Formula  System  Theory  Remark  Initial-state Zn 1s core-level shift (CLS) from the mean Zn binding energy in the defect-free film [eV]  Zn 1s BE shift (initial state only, same atom, defective minus pristine) [eV]
non-crystalline Ga-Zn oxide of metal composition Ga:Zn = 1:5  Zn atom (bonded to 3 O; to 4 O without the defect; 2.42 Å from the defect) at an O vacancy holding one H (charge +1; as H on metal; the missing O was bonded to 1 Ga and 2 Zn; nearest metals Ga at 1.8 Å, Zn at 1.9 Å, Zn at 2.4 Å, Zn at 3.3 Å and Zn at 3.6 Å)  r2SCAN  not checked against measurements; a learned potential made the glass; without the cell's charged background, about 0.2 eV higher per unit of positive charge; with the core hole its sign may differ  1.47  1.62